Computed values

V_O–H complex near the SiO2/GaN(1-100) interface, a-SiO2 side of interface 1, d = 0.7 Å
functional: HISS
remark: one site in one model; a metastable level in HSE06; the passivant doesn't stay bonded at the defect; its depth differs with its charge; the same calculation in HSE06 missed its lab check
transition level above valence band of GaN (+3/+2): 1.24 eV
transition level above valence band of GaN (+2/+1): 0.23 eV

N dangling bond (backed by two Si) with added F near the interface of Si3N4 on the polar faces of GaN, depth 1.8 Å in a-Si3N4 from interface 2 with the N face (000-1) of GaN
functional: HISS
remark: one site in one model; a metastable level in HSE06; a lower structure may be missing; a nearby site is lower; a lower state of another sort isn't counted; the carrier is trapped on other atoms nearby; the same calculation in HSE06 missed its lab check
transition level above valence band of GaN (+1/0): 1.45 eV

interface-adjacent O interstitial in the Al2O3/GaN(0001) heterostructure, 0.0 Å into the GaN from interface 2, the N face, (000-1), of GaN against Al2O3, bonded to 3 Ga at charge +2, bonded to 3 Al at charge -2
functional: r²SCAN
remark: one site in one model; includes a wider rearrangement of the stack; the defect moves or rebonds away from this site; its depth differs with its charge; the same calculation in HSE06 missed its lab check
transition level above valence band of GaN (+2/0): 0.83 eV